DFT results

Calculations on the etch step (*O)SiCl3 + Cl2(g) → *OCl + SiCl4(g) (Cl2 breaking the last Si-O back bond; once the site has reacted with 2 HCl) on hydroxylated α-cristobalite SiO2(101) (4.9 OH/nm², single silanols) (lateral cell size: 1.63 nm²) with transition-state theory on HSE06-D3(BJ)//r²SCAN+rVV10 (remark: r2SCAN+rVV10 missed its lab check on barriers; a lower path may exist) yield a log10 of the rate of crossing the barrier in s⁻¹ (from the gas at 1 Torr, per free site, 25 °C) of -45.1, a log10 of the rate of crossing the barrier in s⁻¹ (from the gas at 1 Torr, per free site, 250 °C) of -24.9, a log10 of the rate of crossing the barrier in s⁻¹ (from the gas at 1 Torr, per free site, 600 °C) of -14.1, a log10 of the rate constant of crossing the barrier in s⁻¹ (from the adsorbed state, 25 °C) of -39.9, a log10 of the rate constant of crossing the barrier in s⁻¹ (from the adsorbed state, 250 °C) of -18.0 and a log10 of the rate constant of crossing the barrier in s⁻¹ (from the adsorbed state, 600 °C) of -6.3. With transition-state theory on r²SCAN+rVV10, we obtain for the reaction PH3(g) + Cl* → PH2* + HCl(g) (exchange with a surface group; the molecule's H atom bonds to the surface group's Cl atom, and the rest of the molecule stays on the surface) at a surface Ga atom at the trench's edge on otherwise clean GaAs(001)-β2(2×4) (a neighbouring As bears H, 2.55 nm² cell) (remark: not checked against measurements; a higher saddle may lie on the way; the barrier may be largely the molecule's release from another site; the products lie above the transition state) a log10 of the rate of crossing the barrier in s⁻¹ (from the gas at 1 Torr, per free site, 400 °C) of -6.0, a log10 of the rate of crossing the barrier in s⁻¹ (from the gas at 1 Torr, per free site, 550 °C) of -4.4, a log10 of the rate of crossing the barrier in s⁻¹ (from the gas at 1 Torr, per free site, 700 °C) of -3.3, a log10 of the rate constant of crossing the barrier in s⁻¹ (from the adsorbed state, 400 °C) of -2.0, a log10 of the rate constant of crossing the barrier in s⁻¹ (from the adsorbed state, 550 °C) of 0.7 and a log10 of the rate constant of crossing the barrier in s⁻¹ (from the adsorbed state, 700 °C) of 2.6. Calculations on the reaction NH3(g) → NH2* + H* (dissociative adsorption) at the two atoms of the upper terrace's last dimer (bare Si and bare Si) on clean Si(001)-2×1 with rebonded SB steps (4.73 nm² cell) with transition-state theory on r²SCAN+rVV10 (remark: this method missed its lab check on barriers; the steps were kept buckled, though a level form with spins is lower in some methods) yield a log10 of the rate of crossing the barrier in s⁻¹ (from the gas at 1 Torr, per free site, 800 °C) of 4.8, a log10 of the rate of crossing the barrier in s⁻¹ (from the gas at 1 Torr, per free site, 1000 °C) of 4.5, a log10 of the rate constant of crossing the barrier in s⁻¹ (from the adsorbed state, 400 °C) of 5.7, a log10 of the rate constant of crossing the barrier in s⁻¹ (from the adsorbed state, 600 °C) of 7.3, a log10 of the rate constant of crossing the barrier in s⁻¹ (from the adsorbed state, 800 °C) of 8.3 and a log10 of the rate constant of crossing the barrier in s⁻¹ (from the adsorbed state, 1000 °C) of 9.0. Calculations on the etch step (*N)2SnF2 + HF(g) → (*N)SnF3···*NH (HF adding across the Sn-N back bond; once the site has reacted with 1 HF; Sn in place of the reacting Si atom; the site also has a dative bond to *NH2) on β-Si3N4(0001) with 6.0 NH2 and 6.0 NH per nm² (1.50 nm² cell) with transition-state theory on RPBE//r²SCAN+rVV10 (remark: r2SCAN+rVV10 missed its lab check on barriers) yield a log10 of the rate of crossing the barrier in s⁻¹ (from the gas at 1 Torr, per free site, 250 °C) of 1.3, a log10 of the rate of crossing the barrier in s⁻¹ (from the gas at 1 Torr, per free site, 600 °C) of 1.6, a log10 of the rate constant of crossing the barrier in s⁻¹ (from the adsorbed state, 25 °C) of 3.5, a log10 of the rate constant of crossing the barrier in s⁻¹ (from the adsorbed state, 250 °C) of 7.3 and a log10 of the rate constant of crossing the barrier in s⁻¹ (from the adsorbed state, 600 °C) of 9.4.